Relaxed structures from a DFT study of N on O's site near the interface of amorphous Al2O3 on amorphous InGaZnO4

They can include metastable forms and reference structures, such as a clean host or a free molecule. Learned potentials proposed many of the starting structures, and made any amorphous part.

A periodic cell (Al104Ga40In40NO315Zn40, charge +3), relaxed in HSE06:
540
Lattice="11 11 0 -11 11 0 0 0 25.6374" pbc="T T T"
Al 0.504 0.991 0.075
O -3.389 9.484 0.232
O 7.628 9.512 0.197
O 0.371 10.015 0.163
O 0.127 21.073 0.205
Ga -2.795 14.768 0.339
Ga -2.61 3.951 0.439
In 2.592 14.955 0.433
In 2.644 4.011 0.509
O 5.777 7.285 0.508
O -5.215 7.139 0.617
Zn 3.686 11.609 0.612
Zn -4.098 11.219 0.68
Zn 7.009 11.279 0.664
Zn -7.447 11.539 0.725
In 3.698 7.648 0.88
O 1.56 7.823 0.999
In -1.516 9.179 1.017
Ga -5.269 16.413 1.025
Ga -5.273 5.285 1.125
In -7.292 7.476 1.111
O -5.113 14.222 1.124
O 1.5 18.592 1.089
In -1.599 20.087 1.104
O -1.919 5.477 1.22
O 3.894 5.511 1.183
In 0.071 6.288 1.206
O 5.946 14.27 1.212
O -2.019 16.282 1.171
O 3.876 16.341 1.35
In -0.101 17.172 1.406
O 3.431 9.865 1.478
Zn -0.093 14.01 1.515
O -7.664 9.773 1.566
O 0.407 12.1 1.646
O 3.159 13.243 1.605
O -1.964 13.654 1.576
Zn 1.442 20.493 1.567
O -1.852 2.789 1.66
O -7.821 13.242 1.66
Zn 0.029 3.062 1.776
Zn 1.548 9.735 1.764
O 0.49 1.135 1.872
O 0.965 15.488 2.147
O 1.045 4.609 2.184
O -5.212 11.306 2.335
O 5.838 11.334 2.284
O -2.159 10.65 2.447
O -1.244 7.682 2.521
O 8.842 10.628 2.494
Ga -5.237 13.139 2.547
Ga 5.834 13.138 2.59
O -1.386 18.568 2.614
O -4.636 16.616 2.832
O -4.591 5.598 2.903
Zn -2.488 5.925 3.05
O 4.356 7.768 2.981
Ga -0.587 11.393 3.018
Zn -2.609 16.822 3.006
O -6.69 7.709 3.105
Ga 10.43 11.309 3.102
O 0.482 9.839 3.437
In 4.34 9.926 3.381
Ga -8.157 13.048 3.441
Ga 2.882 13.059 3.389
O 0.459 20.709 3.394
In -6.75 9.894 3.467
Zn -2.171 13.874 3.49
Zn -2.137 2.879 3.57
O 1.087 6.804 3.673
O 1.01 17.703 3.666
O -3.867 13.085 3.8
O 7.185 13.064 3.839
O -6.4 13.717 3.895
O 4.626 13.701 3.893
Ga 1.404 4.954 3.992
Ga -0.188 8.113 3.966
O 2.965 11.375 4.047
Zn -5.989 15.717 3.98
Zn 4.997 15.71 3.986
Ga 1.378 15.861 3.963
Ga -0.248 19.029 3.998
Zn 2.932 7.187 4.146
In -3.624 10.937 4.101
In 7.43 10.944 4.162
O -8.07 11.387 4.171
Zn 2.845 18.13 4.236
O 1.625 3.062 4.317
O -1.643 4.553 4.325
In -4.971 7.354 4.31
In 6.022 7.384 4.277
O -1.691 15.542 4.268
O -4.977 9.413 4.399
O 6.062 9.438 4.392
O 1.672 14.01 4.351
O -0.874 1.449 4.519
O -0.875 12.503 4.458
O 3.24 5.247 4.588
O 3.208 16.213 4.582
O -3.061 6.917 4.963
Zn -9.397 10.202 4.998
Zn 1.685 10.264 5.003
O -3.108 17.899 5.008
O -8.063 8.823 5.122
O 3.003 8.868 5.081
O -2.261 10.087 5.47
O 8.78 10.069 5.511
Ga -5.276 13.436 5.484
Ga 5.703 13.429 5.525
O -4.815 15.246 5.53
O 6.165 15.233 5.543
Zn 0.125 2.99 5.635
Zn 0.135 13.968 5.657
O -0.354 8.181 5.764
O -0.351 19.137 5.788
O 0.885 4.954 5.89
O -4.418 11.904 5.934
O 0.857 15.913 5.875
In -2.766 5.019 5.969
O 6.598 11.918 5.976
In -2.732 15.999 5.969
O -5.918 6.865 6.144
O 5.079 6.883 6.108
In 2.795 4.088 6.411
In -1.245 11.566 6.443
In 2.792 15.049 6.384
In 9.785 11.544 6.514
In -2.35 8.26 6.561
O 4.137 13.341 6.602
O -6.84 13.387 6.598
In -2.357 19.234 6.571
Zn 0.26 6.566 6.706
O -10.181 10.725 6.716
O 0.819 10.773 6.685
Zn 0.273 17.529 6.736
In -7.157 8.297 6.925
In 3.857 8.322 6.898
O -1.259 2.616 7.043
O -1.261 13.619 7.043
O 1.5 2.545 7.136
Zn -8.249 11.964 7.076
Zn 2.747 11.952 7.131
O 1.493 13.552 7.197
O -6.855 10.409 7.276
O 4.153 10.404 7.318
Zn -5.342 16.416 7.324
Zn -5.379 5.404 7.394
O -1.628 6.339 7.365
O -1.618 17.315 7.374
O 1.724 7.71 7.577
O 1.713 18.673 7.632
In -4.634 10.83 7.653
In 6.345 10.842 7.689
O -3.585 4.437 7.79
O -3.94 8.832 7.811
O 7.06 8.845 7.803
Ga 0.785 9.314 7.843
O -3.562 15.422 7.793
Ga 0.799 20.292 7.906
O 3.976 15.508 8.034
O 4.018 4.545 8.06
O -2.553 11.431 8.127
O 8.428 11.429 8.159
In 8.055 13.547 8.492
In -2.913 13.553 8.519
Ga -6.565 13.709 8.543
Ga 4.392 13.728 8.586
O -0.88 9.079 8.652
O -4.915 12.87 8.667
O 6.055 12.896 8.704
O -0.867 20.064 8.709
In 0.197 2.993 8.751
In 0.23 14.043 8.8
Zn -2.472 5.518 9.011
O -6.824 8.328 9.012
O 4.182 8.313 9.007
Zn -2.463 16.523 9.02
O -7.687 12.186 9.107
O 3.325 12.173 9.116
O 5.93 6.137 9.232
Ga -7.133 10.23 9.159
Ga 3.858 10.2 9.218
O -5.091 6.113 9.297
O -9.03 9.757 9.333
O 1.93 9.793 9.285
O -0.069 1.085 9.535
Zn 2.227 7.635 9.529
O -1.608 3.778 9.62
In -4.742 8.148 9.634
In 6.293 8.153 9.611
Zn 2.224 18.573 9.592
O -0.081 12.165 9.653
O -1.566 14.806 9.666
O -5.329 10.375 9.788
O 5.676 10.372 9.822
O 1.639 3.901 9.904
In -1.65 10.91 9.963
In 9.347 10.898 10.004
Ga -1.051 7.919 10.146
Zn -9.377 11.474 10.117
Zn 1.653 11.545 10.08
O 1.602 14.933 10.062
Ga 4.617 5.299 10.176
O -2.692 7.044 10.242
O -2.698 18.057 10.246
Ga -1.03 18.91 10.208
O 0.476 6.974 10.39
O -6.502 14.437 10.358
O 4.461 14.444 10.411
Ga 4.669 16.3 10.363
O 0.455 17.909 10.463
Zn -4.873 12.208 10.573
Zn 6.101 12.248 10.605
O -2.929 12.491 10.585
O 8.052 12.458 10.61
O 3.168 6.422 10.725
O 3.191 17.415 10.779
Ga 2.811 2.976 11.057
Ga 2.808 14.051 11.217
O -1.325 9.368 11.325
O -1.302 20.36 11.384
In 1.168 5.326 11.495
O 3.333 9.377 11.627
In -1.87 2.855 11.669
O -8.857 12.398 11.681
O 2.176 12.403 11.697
In -1.77 13.811 11.696
In 1.106 16.303 11.685
O 5.381 5.926 11.948
Ga 4.209 7.514 11.909
O -7.708 9.317 11.921
Zn -3.518 6.237 11.963
Ga -6.836 7.498 12.009
O -5.181 8.471 11.969
O 5.823 8.504 12.007
Zn -3.475 17.232 11.969
O -0.106 3.729 12.111
O -5.597 5.908 12.05
O -5.798 12.201 12.252
O 5.252 12.203 12.324
O 2.729 4.187 12.415
O -2.938 4.484 12.426
Zn -6.102 10.309 12.435
Zn 4.97 10.32 12.371
O 0.049 14.444 12.358
O -2.857 15.475 12.407
O 2.748 15.245 12.6
O -0.876 1.147 12.772
O -0.96 11.998 12.816
Ga 2.079 9.095 12.947
Ga 0.849 12.335 12.947
Ga 0.952 1.283 13.055
Ga -1.336 8.937 13.132
Zn 4.292 4.793 13.157
O -2.796 18.695 13.229
Ga -1.286 19.857 13.186
O -2.786 7.723 13.252
O 0.444 8.236 13.353
Ga -8.822 9.017 13.379
Zn 4.312 15.886 13.441
O 3.178 7.602 13.454
O 3.218 18.283 13.549
O 0.449 19.188 13.511
O 0.673 5.566 13.644
O 1.558 10.671 13.744
Ga -5.121 12.979 13.726
O 0.324 16.541 13.664
Al 0.008 3.977 13.845
Ga -4.423 8.375 13.779
Ga 6.633 8.419 13.809
Ga 5.892 13.028 13.81
O -3.307 13.149 13.806
O -9.564 10.725 13.902
O 7.754 13.17 13.896
O -5.199 14.85 14.042
Al -3.247 4.023 14.104
O -4.838 10.132 14.103
O 5.826 14.838 14.095
Al -3.146 14.983 14.06
O 6.184 10.157 14.152
Al 0.11 14.856 14.164
O 1.041 2.623 14.299
O 1.009 13.314 14.443
Al 0.627 6.961 14.617
O 9.385 9.821 14.689
O -1.501 9.902 14.673
In 9.313 11.954 14.721
Al 0.427 17.88 14.744
O -1.486 3.955 14.8
In -1.761 12.043 14.823
O -1.553 14.581 14.842
O -3.576 5.488 15.13
O 4.041 5.585 15.114
O -3.582 16.487 15.052
Al 3.636 7.401 15.191
O -5.317 7.514 15.248
O 5.586 7.59 15.173
O -8.038 9.155 15.164
O 3.165 9.294 15.426
O -5.739 12.399 15.395
Al -5.285 16.11 15.387
O 4.025 16.614 15.421
Al 3.494 18.418 15.367
Al 1.779 10.442 15.461
O 5.318 12.394 15.525
O -0.795 7.21 15.604
Al -9.188 10.405 15.626
O 1.979 6.733 15.705
Al -4.884 10.862 15.706
Al 6.276 10.908 15.721
O 1.837 17.648 15.732
O -1.002 18.21 15.734
Al -5.258 5.569 15.839
O 3.037 3.321 15.904
Al -2.347 6.433 16.031
O 3.035 14.272 15.993
O 0.643 15.147 16.025
Al 1.339 2.427 16.075
Al 2.439 4.981 16.071
Al -1.194 8.924 16.146
Al 2.365 15.938 16.131
O -3.243 11.252 16.242
O 7.907 11.259 16.227
Al 1.397 13.37 16.198
O -0.503 1.851 16.269
O -8.754 11.927 16.323
Al -2.579 17.468 16.259
Al -1.333 19.921 16.285
O -2.848 8.159 16.378
O 0.511 9.58 16.364
O 0.395 20.661 16.397
O 0.714 4.171 16.45
O 7.891 8.221 16.53
O 2.222 11.779 16.456
Al -6.459 13.654 16.473
Al -1.153 3.557 16.617
O -0.492 12.784 16.567
Al 4.542 13.649 16.608
Al -1.232 14.48 16.689
O -5.576 9.677 16.805
O -5.307 15.011 16.778
Al -4.549 8.142 16.91
O 5.671 15.011 16.888
O -2.894 2.906 17.009
Al 6.105 7.865 16.964
Al 3.856 9.371 17.01
O 5.588 9.798 16.999
O 4.033 7.598 17.146
O -2.104 15.999 17.116
O -2.03 5.143 17.221
O -2.983 13.735 17.247
O -7.191 7.623 17.299
O -4.415 6.291 17.4
Al -3.724 4.362 17.575
Al 8.027 12.307 17.616
O -4.215 17.288 17.577
Al -3.743 15.307 17.657
O 2.583 5.178 17.841
Al -3.165 12.091 17.804
Al -6.916 9.256 17.879
O -8.404 10.14 17.878
O 2.326 16.159 17.898
O -6.704 12.869 17.988
Al 1.013 9.523 18.098
O 1.493 13.468 18.122
Al 0.896 20.463 18.098
O 1.46 2.329 18.217
O 2.86 10.052 18.182
Al -8.294 12.001 18.171
O 4.163 12.851 18.181
Al 2.773 6.852 18.256
O -0.935 19.887 18.296
Al 1.093 4.25 18.45
O 6.562 11.829 18.417
Al 2.544 11.93 18.387
Al 2.68 17.788 18.389
O -0.711 3.409 18.538
O 1.364 7.856 18.511
O -0.842 9.038 18.477
O -0.664 14.506 18.527
O 1.269 18.807 18.617
O -4.319 8.448 18.687
O -4.563 11.44 18.674
O 9.273 11.914 18.735
Al -0.184 12.723 18.67
O 0.095 5.685 18.845
Al 6.175 10.081 18.841
O 0.768 11.118 18.83
O -1.741 11.77 18.79
Al -0.132 1.734 18.938
O 5.787 8.292 18.922
Al 1.194 15.143 18.853
Al -3.82 6.776 19.117
O -1.916 17.529 19.117
Al -1.562 4.972 19.186
Al -0.374 7.359 19.157
O -10.608 10.843 19.156
O -3.529 4.582 19.331
O -2.1 6.757 19.271
Al 9.517 10.257 19.345
Al -3.622 17.921 19.282
O 7.809 9.741 19.37
O -3.479 15.423 19.409
Al -1.606 15.795 19.407
Al -0.321 18.292 19.385
Al -5.91 12.379 19.541
Al 5.297 12.479 19.474
O 0.262 16.521 19.642
O -6.518 9.246 19.653
Al -1.489 10.259 19.666
O 3.565 6.644 19.839
Al -4.643 9.885 19.816
O -7.655 11.756 19.895
O 3.537 17.622 19.915
O 5.104 10.778 20.061
N 8.048 8.524 20.195
O 1.797 4.207 20.305
O 2.799 11.792 20.264
O 2.186 14.958 20.344
O -4.988 6.333 20.351
O 6.169 6.255 20.444
Al 5 7.546 20.382
O -2.991 10.079 20.499
O 0.355 12.91 20.479
O -5.078 13.667 20.53
O 6.16 13.569 20.602
O 0.39 1.736 20.703
Al -6.136 7.685 20.736
Al 1.086 11.202 20.712
Al -4.798 15.466 20.787
Al 6.257 15.613 20.813
O -1.185 4.683 20.921
O -0.112 7.433 20.913
O 2.035 9.51 20.909
O -5.459 11.218 20.92
Al 2.939 5.42 20.96
O -9.135 9.686 20.999
Al -7.39 10.319 20.98
Al 3.657 10.299 21.018
Al -10.478 10.935 21.042
Al 3.045 16.342 21.017
O -0.488 10.354 21.081
O 9.738 10.49 21.113
O -0.018 18.561 21.119
O -1.464 15.66 21.16
O -4.782 8.695 21.433
O 7.334 8.762 21.377
Al 1.268 2.997 21.486
Al 1.416 13.856 21.5
O 4.294 4.482 21.619
O 4.329 8.598 21.616
O 4.523 15.48 21.588
Al 0.066 5.765 21.693
Al 1.284 8.153 21.702
Al 0.074 16.674 21.658
Al -4.476 12.492 21.867
Al 1.615 19.067 21.864
O 1.835 6.411 21.955
O -7.375 8.234 21.988
O 1.867 17.218 22.003
Al -3.426 9.566 22.134
Al 6.982 12.94 22.05
Al 8.406 9.929 22.152
O -3.681 4.814 22.312
O -2.803 13.153 22.283
Al -2.338 14.896 22.412
O -3.922 15.678 22.387
O -2.403 2.492 22.453
Al -1.95 4.326 22.475
O 1.108 11.423 22.546
O -8.424 13.33 22.527
O 0.565 14.977 22.53
O 7.113 11.216 22.636
O 2.808 13.48 22.596
O 0.475 4.046 22.668
O 4.022 11.009 22.698
O -7.233 10.844 22.792
O -10.181 11.078 22.813
Al -0.395 10.318 22.872
Al -6.921 14.252 22.888
O -1.136 6.007 23.044
O -1.939 9.149 23.013
O -4.089 10.993 23.027
Al 4.262 14.386 22.958
O -5.481 13.252 23.137
O 0.624 8.813 23.239
O 5.784 13.491 23.2
Al -8.646 11.733 23.34
Al 2.589 11.872 23.289
O -0.79 16.941 23.297
O -5.797 6.38 23.362
O 5.092 6.586 23.425
Al 4.326 8.117 23.36
O -1.617 20.198 23.45
Al -6.725 7.788 23.563
Al 5.551 10.934 23.605
O 0.941 19.468 23.561
Al -4.276 5.754 23.71
Al -5.721 10.758 23.743
Al -4.418 16.801 23.67
Al -1.617 7.541 23.76
Al -2.273 12.729 23.938
Al -1.543 18.406 23.889
Al -0.065 20.997 23.972
O 5.587 9.228 24.05
Al 8.974 13.008 24.133
O -1.714 14.553 24.136
O -3.292 18.145 24.092
O -3.317 7.182 24.19
O -0.923 11.624 24.185
Al 0.044 15.323 24.161
O -5.633 9.052 24.262
O -1.537 3.768 24.402
Al 0.247 4.123 24.402
O 2.945 8.258 24.481
O 10.126 11.81 24.532
O -6.945 14.461 24.649
O 4.186 14.547 24.713
O 3.071 18.519 24.758
Al 1.137 8.478 24.944
Al 1.307 18.315 24.906
Al 6.691 8.273 25.048
O -8.884 11.593 25.039
O 2.226 11.709 24.955
Al -5.35 13.557 25.012
O -4.192 4.652 25.14
O 5.336 11.843 25.14
Al 5.847 13.716 25.071
O -4.286 15.731 25.121
O 1.073 16.477 25.136
O 1.126 5.361 25.216
Al -4.367 8.213 25.199
O -5.828 11.741 25.238
O -3.533 12.956 25.155
O 7.597 13.02 25.218
O -0.668 7.737 25.25
O 0.65 13.899 25.27
Al 0.525 11.905 25.449
O 0.771 2.808 25.474
O -0.741 18.563 25.456
